Computed values

Zn at the Si position in 4H-SiC (lowest-energy configuration for each charge state) was studied in HSE06 hybrid DFT (remark: the spin is unsure; not checked against measurements), where its defect relaxation volume for q = 0 equals 5.1 Å³, its dE_f/dε for biaxial strain in the (001) plane, tension positive, q = 0 equals -65 meV/% and its strain derivative of the defect formation energy under uniaxial tension along [100], charge state 0 equals -26 meV/%.

Cl at the Sc position in Al₂Sc (space group Fd3̄m, no. 227) was studied in r2SCAN meta-GGA, where its point-defect relaxation volume from a 192-site supercell calculation equals 6.6 Å³ and its nearest defect atom–Sc distance equals 3.02 Å.

Within HSE06 hybrid DFT, a vacant O site in sinoite (Si₂N₂O) (lowest-energy configuration for each charge state) (remark: not checked against measurements) is found to have a V_rel (q = -1, EF = VBM) of -5.7 Å³ and a trace of the relaxation volume tensor for q = -1, EF at the CBM of -15.0 Å³.

Cu in an interstitial position in cubic GaP (lowest-energy structure on the migration pathway) was studied in DFT (PBEsol) (remark: not checked against measurements), where its V_rel (q = +1, EF = VBM) equals 8.7 Å³ and its trace of the relaxation volume tensor for q = +1, EF at the CBM equals 5.3 Å³.

Within r2SCAN meta-GGA, interstitial Si in PdSi (space group Pnma) (having pushed one Pd off its site) is found to have a point-defect relaxation volume from a 192-site supercell calculation of 21.2 Å³, a nearest defect atom–Si distance of 2.32 Å and a net atomic charge of the Si defect atom from Bader analysis of 0.27 e.

H trapped at a vacancy of N in V₂N (space group P3̄1m, no. 162) (lowest-energy N site, H coordinated to 6 V) was studied in r2SCAN meta-GGA (remark: rough, from a coarse k-mesh), where its relaxation volume equals -1.6 Å³.

Within r2SCAN meta-GGA, the H-C pair (Hᵢ–C_Ge) in diamond-cubic Ge (lowest-energy configuration for each charge state) is found to have a V_rel (q = -1, EF = VBM) of -14.8 Å³, a trace of the relaxation volume tensor for q = -1, EF at the CBM of -22.3 Å³, a rate of change of the formation energy with equibiaxial tensile strain in (001), charge -1, Fermi level at the top of the valence band of 86 meV/%, a rate of change of the formation energy with uniaxial-stress tensile strain along [110], q = -1, Fermi energy at the valence band edge, lowest value over orientations of -8 meV/% and a maximum strain derivative of the defect formation energy over orientations, uniaxial tension along [110], charge state -1, Fermi level at the VBM of 93 meV/%.

Interstitial Cu in α-quartz SiO2 (space group P3221) (in its lowest form at each charge) was studied in DD-r²SCAN (remark: a doubtful state; not checked against measurements), where its V_rel (q = -1, EF = VBM) equals 38.3 Å³, its trace of the relaxation volume tensor for q = -1, EF at the CBM equals 17.6 Å³, its rate of change of the formation energy with equibiaxial tensile strain in (001), charge -1, Fermi level at the top of the valence band equals -237 meV/%, its rate of change of the formation energy with uniaxial-stress tensile strain along [100], q = -1, Fermi energy at the valence band edge, lowest value over orientations equals -105 meV/% and its maximum strain derivative of the defect formation energy over orientations, uniaxial tension along [100], charge state -1, Fermi level at the VBM equals -93 meV/%.

Within RPBE, Y on Ti's site in rock-salt TiN (space group Fm-3m) (remark: not checked against measurements) is found to have a relaxation volume of 9.8 Å³, a biaxial strain coefficient of the formation energy, (001) plane, tensile strain positive of -247 meV/% and a strain derivative of the defect formation energy under uniaxial tension along [100] of -101 meV/%.

Within HSE06 hybrid DFT, C in an interstitial position in beta-Ga₂O₃ (space group C2/m, no. 12) (lowest-energy structure on the migration pathway) (remark: not checked against measurements) is found to have a defect relaxation volume for q = 0 of 13.3 Å³.

Within r2SCAN meta-GGA, Cl at the Ni position in NiAl (space group Pm3̄m, no. 221) is found to have a point-defect relaxation volume from a 216-site supercell calculation of 11.3 Å³, a nearest defect atom–Al distance of 2.59 Å and a net atomic charge of the Cl defect atom from Bader analysis of -1.18 e.

Fe at the Al position in alpha-Al₂O₃ (lowest-energy configuration for each charge state) was studied in DD-r²SCAN (remark: not checked against measurements), where its V_rel (q = -1, EF = VBM) equals 6.9 Å³ and its trace of the relaxation volume tensor for q = -1, EF at the CBM equals -1.2 Å³.